First-principles data

MnBi2Te4, nanosheet, at an in-plane biaxial strain of +0.8% by DFT-PBEsol => maximum spin magnetic moment on a single atom 4.058 μ_B
W2SSe3 (space group C2/m), nanosheet, 1L nanosheet by rev-vdW-DF2 (remark: doubtful) => E_vac − E_CBM 3.96 eV